1. MAX-phase Mo2GaC, (10-10) surface, 5.3 Å thick layer: r2SCAN average DOS within approximately ±0.2 eV of the Fermi level 0.980 states/eV per atom
2. ZrRhAs in Pnma: HSE06 bulk modulus K 197 GPa
3. SrAl2S4 in Cccm, neutral S vacancy (site 2 of 2), 28-atom cell, from the pure elements: HSE06 (remark: doubtful: it includes the strain energy of another functional's geometry) defect formation energy 3.88 eV
4. galena (lead sulfide), W substituting for Pb (WPb), substituted fraction x = 1/16: r2SCAN+rVV10 (remark: doubtful: the moment doesn't fit the electron count, so bands are partly filled on this k-mesh) M_tot per cell 3.335 Bohr magnetons, maximum site-projected spin moment 2.018 Bohr magnetons